compound & symmetry & case & theory & calculated bandgap energy [eV] \\
\hline
Hf$_{2}$TaC$_{2}$N & P3m1 & (11-20) slab, 4.8 Å thick film & HSE12s & 0.00 \\
CaPd$_{2}$Sn & - & (001)-oriented slab, thickness: approx. 11 Å, indexing: ordered cell, substitution: Mg for outermost Ca & DFT (PBEsol) & 0.00 \\
HfZrO4 & I41/amd & (110) surface, 7.1 Å film & r2SCAN meta-GGA & 3.65 \\
CaLa$_{4}$Au$_{5}$ & P4/mmm & (110) slab, 10.4 Å thick film & r2SCAN+SOC & 0.00 \\
TiAu$_{2}$ & I4/mmm & (101) slab, 12.7 Å thick film & HISS & 0.00 \\
YPdAuAg & I-4m2 & (100) slab, 6.2 Å thick film & HSE06 hybrid DFT & 0.00 \\
CsRbGeCl$_{3}$Br & Amm2 & - & evGW0@r2SCAN & 2.74 \\
In4SnTe5 & I4/mmm & (100) surface, 6.6 Å film & HSE06 hybrid DFT & 0.00 \\
ordered CaMg$_{1.5}$Zn$_{0.5}$ & P6$_{3}$/mmc & (10-10) slab, 5.3 Å thick film & HSE06 hybrid DFT & 0.00 \\
SrMgGe & Pnma & - & HISS & 0.53 \\
RhCoNiAl$_{3}$ & P3m1 & - & optB88-vdW & 0.00 \\
ordered In$_{0.375}$Ga$_{0.125}$Al$_{0.5}$As & Pm & - & r2SCAN50 & 3.68 \\
CdMn$_{2}$Br$_{6}$ & C2/m & nanosheet, 1-layer-thick film & HSE06 hybrid DFT & 4.21 \\
ordered Sr$_{0.5}$Ca$_{1.5}$AgPd & P-4m2 & - & r2SCAN meta-GGA & 0.00 \\
Hf$_{2}$CrN$_{3}$ & Immm & - & DFT (PBEsol) & 0.00 \\
V$_{3}$Mo$_{2}$Ru & Cmmm & (010) slab, 6.4 Å thick film & r2SCAN+D3(BJ)-ATM & 0.00 \\